Computed values

Within r²SCAN, Ac$_{3}$Cu$_{2}$GaO$_{9}$ in #164 is found to have a volume of 12.1 A^3/atom.

Within r²SCAN, CaLaRh$_{2}$ in #123 is found to have a magnitude of C$_{Q}$(La) of 4.90 MHz, a highest La NQR frequency of 1.05 MHz, an electric field gradient V$_{zz}$ at Rh of -5.41 ×10²¹ V/m² and an electric field gradient asymmetry η at the rhodium nucleus of 0.32.

RbCaIBr2 in P4mm was studied in r2SCAN+rVV10, where its computed minimum direct band gap with spin-orbit coupling equals 4.53 eV.

Within r²SCAN, Pd$_{6}$PtAu$_{2}$ in #12 is found to have a closest Pd–Pd contact distance of 2.75 Å, a NN Pd–Pt separation of 2.75 Å and a NN Pd–Au separation of 2.80 Å.